First-principles data

Zr2NiRuSb2 (I-42d) by HSE06 + SOC → n_i at 600 K 2.3e+16 per cm³, n_i at 900 K 8.4e+17 per cm³
BiInWO6 (P-31c) by r²SCAN + SOC → n_i at 900 K 4.3e+15 per cm³
CaSr2PN (P4/mmm, no. 123) by HSE06 + SOC → n_i at 600 K 6.9e+14 per cm³, n_i at 900 K 4.6e+16 per cm³
Mg2Sr2P3 (C2/m, no. 12) by HSE06 + SOC → n_i at 600 K 2e+15 per cm³, n_i at 900 K 1.3e+17 per cm³
HfBa2Te2S2 (I4/mmm, no. 139) by HSE06 + SOC → n_i at 300 K 2.2e+14 per cm³, n_i at 600 K 1.4e+17 per cm³, n_i at 900 K 1.7e+18 per cm³
SnGeSi2 (I-42d, no. 122) by r²SCAN + SOC (remark: The undoped crystal's own electrons and holes change the coefficient by 10 μV/K or more up to 10¹⁹ per cm³ at 900 K, and the second set's often at heavier doping and lower temperature too. Those values hang on the gap, and on giving electrons and holes the same relaxation time. r2SCAN usually makes a gap too narrow. HSE06 gives these bands a gap of 0.97 eV) → n_i at 600 K 5.2e+16 per cm³, n_i at 900 K 1.1e+18 per cm³
SbS (P-3m1, no. 164) by HSE06 + SOC → n_i at 300 K 1.2e+19 per cm³, n_i at 600 K 3.6e+19 per cm³, n_i at 900 K 6.1e+19 per cm³
BiInSe2 (R3m) by r²SCAN + SOC (remark: The undoped crystal's own electrons and holes change the coefficient by 10 μV/K or more up to 10¹⁸ per cm³ at 300 K, up to 10¹⁹ at 600 K and up to 10²⁰ at 900 K, and the second set's often at heavier doping and lower temperature too. Those values hang on the gap, and on giving electrons and holes the same relaxation time. r2SCAN usually makes a gap too narrow. HSE06 gives these bands a gap of 0.20 eV) → n_i at 300 K 1e+17 per cm³, n_i at 600 K 3e+18 per cm³, n_i at 900 K 1.6e+19 per cm³
In4AsP3 (Amm2, no. 38) by r²SCAN + SOC (remark: The undoped crystal's own electrons and holes change the coefficient by 10 μV/K or more up to 10¹⁸ per cm³ at 900 K, and the second set's often at heavier doping and lower temperature too. Those values hang on the gap, and on giving electrons and holes the same relaxation time. r2SCAN usually makes a gap too narrow. HSE06 gives these bands a gap of 1.06 eV) → n_i at 600 K 5.6e+15 per cm³, n_i at 900 K 1.4e+17 per cm³
BaPt2S3 (P41212) by r²SCAN + SOC (remark: The undoped crystal's own electrons and holes change the coefficient by 10 μV/K or more up to 10¹⁸ per cm³ at 900 K, and the second set's often at heavier doping and lower temperature too. Those values hang on the gap, and on giving electrons and holes the same relaxation time. r2SCAN usually makes a gap too narrow. HSE06 gives these bands a gap of 2.06 eV) → n_i at 600 K 1.8e+15 per cm³, n_i at 900 K 2e+17 per cm³
tetragonal bismuth titanate by r²SCAN + SOC → n_i at 900 K 6.2e+15 per cm³
Cu2GaAlS4 (I-4) by r²SCAN + SOC → n_i at 900 K 1.6e+15 per cm³